Sc₄SiC₂S [P6̄m2] / r2SCAN / wavelength (dip in reflectance) 460 nm / reflectance (dip in reflectance) 36 %
CsPdH2 [Cmcm] / r2SCAN / wavelength (dip in reflectance) 630 nm / reflectance (dip in reflectance) 12 %
Nb₆InTe₈ [P6̄] / r2SCAN / wavelength (dip in reflectance) 430 nm / reflectance (dip in reflectance) 42 %
Zr₂NiN₂ [I4/mmm] / r2SCAN / wavelength (dip in reflectance) 460 nm / reflectance (dip in reflectance) 33 %
TaK₂Te₃O₁₂ [R3̄m] / r2SCAN / wavelength (dip in reflectance) 650 nm / reflectance (dip in reflectance) 5 %
Nb₆InTe₃Se₅ [P6̄] / r2SCAN / wavelength (dip in reflectance) 470 nm / reflectance (dip in reflectance) 42 %
Ti₃BBi [P6₃/mmc] / r2SCAN / wavelength (dip in reflectance) 520 nm / reflectance (dip in reflectance) 38 %
W2MoTe4S2 [P3m1] / r2SCAN+rVV10 / wavelength (dip in reflectance) 490 nm / reflectance (dip in reflectance) 39 %
GaIn₃Yb₂ [P3m1] / r2SCAN / wavelength (dip in reflectance) 410 nm / reflectance (dip in reflectance) 59 %
SnHf₅Sb₂ [I4/mcm] / r2SCAN / wavelength (dip in reflectance) 400 nm / reflectance (dip in reflectance) 40 %
FeMnCrAs [F4̄3m] / r2SCAN / wavelength (dip in reflectance) 510 nm / reflectance (dip in reflectance) 46 %
Al₃La₅Sr [P6₃/mcm] / r2SCAN / wavelength (dip in reflectance) 540 nm / reflectance (dip in reflectance) 58 %
AgCu₃Sr₂Sb₄ [P4̄m2] / r2SCAN / wavelength (dip in reflectance) 660 nm / reflectance (dip in reflectance) 31 %
Zn₈AuPd₃ [C2/m] / r2SCAN / wavelength (dip in reflectance) 400 nm / reflectance (dip in reflectance) 44 %
Al₄CoBa [Pmma] / r2SCAN / wavelength (dip in reflectance) 700 nm / reflectance (dip in reflectance) 48 %
SnBa₂CsS₄ [Cmcm] / r2SCAN+rVV10 / wavelength (dip in reflectance) 650 nm / reflectance (dip in reflectance) 11 %
Ag₂PtY₃ [P3̄m1] / r2SCAN / wavelength (dip in reflectance) 410 nm / reflectance (dip in reflectance) 23 %
Ca3Ag3Al8 [Immm] / r2SCAN / wavelength (dip in reflectance) 600 nm / reflectance (dip in reflectance) 60 %
GaNiHf₄ [I422] / r2SCAN / wavelength (dip in reflectance) 480 nm / reflectance (dip in reflectance) 48 %
Tl₂HgS [R3m] / r2SCAN+rVV10 / wavelength (dip in reflectance) 410 nm / reflectance (dip in reflectance) 45 %
AgNi₂Sc₃ [P4/mmm] / r2SCAN / wavelength (dip in reflectance) 570 nm / reflectance (dip in reflectance) 33 %
GaSc₂Si [Amm2] / r2SCAN / wavelength (dip in reflectance) 630 nm / reflectance (dip in reflectance) 42 %
FrPdTe [C2/m] / r2SCAN+rVV10 / wavelength (dip in reflectance) 540 nm / reflectance (dip in reflectance) 15 %
TiRuPdAl [P4mm] / r2SCAN / wavelength (dip in reflectance) 540 nm / reflectance (dip in reflectance) 47 %